{"compound": "orthorhombic PdAl2", "space_group": "Pnma", "method": "r2SCAN meta-GGA", "a [Å]": 5.284, "lattice constant b [Å]": 4.190, "cell length c [Å]": 8.086}
{"compound": "monoclinic Ge7S2Se2Te3", "space_group": "Cm", "system": "germanium-site antimony (site 6 of 7), 1-in-28 replacement", "method": "r2SCAN meta-GGA", "ΔE_sub [eV]": 0.8}
{"compound": "trigonal Mg6La2Si3", "space_group": "P31m", "system": "neutral lanthanum vacancy, 66 atoms per supercell", "method": "r2SCAN meta-GGA", "mean radial displacement of the defect's first coordination shell (positive outward) [Å]": -0.017, "largest atomic shift in the host crystal [Å]": 0.299}
{"compound": "hexagonal InGaSeTe", "space_group": "P63mc", "system": "2D sheet, layer number N = 1", "method": "r2SCAN+D3(BJ)", "remark": "doubtful", "VBM depth below vacuum [eV]": 6.1}
{"compound": "orthorhombic Ba2PbF6", "space_group": "Immm", "method": "HSE06 hybrid DFT", "calculated smallest direct gap [eV]": 6.772}
{"compound": "(110)-oriented orthorhombic CdZnS2 surface", "space_group": "Pmc21", "system": "3.4 Å slab", "method": "HSE06 hybrid DFT", "calculated electronic band gap [eV]": 3.4}
{"compound": "TaSn3S6Se2", "system": "neutral sulfur vacancy (site 3 of 6) in a sheet, 36 atoms per supercell", "method": "DFT (PBEsol)", "work function φ [eV]": 5.0}
{"compound": "(010)-oriented orthorhombic UFeSi surface", "space_group": "Pnma", "system": "3.8 Å slab", "method": "DFT-LDA", "remark": "doubtful: it includes the strain energy of another functional's geometry", "E_surf [J/m²]": 1.8}